DFT results

Calculations on CH₂NH(ads) on Ni₂Al₃(10-11) with Al termination with RPBE//rev-vdW-DF2 (remark: the same calculation in rev-vdW-DF2 missed its lab check on binding energies) yield a Gibbs adsorption energy within the harmonic approximation at 200 °C and 10 Pa of -0.68 eV, a Gibbs adsorption energy within the harmonic approximation at 300 °C and 10 Pa of -0.41 eV and a Gibbs adsorption energy within the harmonic approximation at 400 °C and 10 Pa of -0.14 eV. With optB88-vdW//rev-vdW-DF2, we obtain for CF2C(OH)CHC(CF3)OH adsorbed on Al/Cu-terminated η2-CuAl(001) (axes b < c < a) (remark: the same calculation in rev-vdW-DF2 missed its lab check on binding energies) a Gibbs adsorption energy within the harmonic approximation at 200 °C and 10 Pa of -1.08 eV, a Gibbs adsorption energy within the harmonic approximation at 300 °C and 10 Pa of -0.76 eV and a Gibbs adsorption energy within the harmonic approximation at 400 °C and 10 Pa of -0.43 eV. Calculations on the N,N'-dimethylacetamidinate complex Al(Me-amd)I2 adsorbed on the Al-terminated (100) surface of NiAl (Me-amd: N,N'-dimethylacetamidinate) with optB88-vdW//rev-vdW-DF2 (remark: the same calculation in rev-vdW-DF2 missed its lab check on binding energies; a bond is so stretched that an adsorbate may be little more than its pieces) yield a Gibbs adsorption energy within the harmonic approximation at 200 °C and 10 Pa of -2.13 eV, a Gibbs adsorption energy within the harmonic approximation at 300 °C and 10 Pa of -1.78 eV and a Gibbs adsorption energy within the harmonic approximation at 400 °C and 10 Pa of -1.43 eV. Calculations on SiI₃N(C(CH₃)(NCH₃))(CH₃) on the NiSi(010) surface terminated by both Ni and Si (axes b < a < c) with optB88-vdW//rev-vdW-DF2 (remark: the same calculation in rev-vdW-DF2 missed its lab check on binding energies; a lower, chelated state may have been missed) yield a Gibbs adsorption energy within the harmonic approximation at 200 °C and 10 Pa of -0.34 eV, a Gibbs adsorption energy within the harmonic approximation at 300 °C and 10 Pa of 0.02 eV and a Gibbs adsorption energy within the harmonic approximation at 400 °C and 10 Pa of 0.37 eV.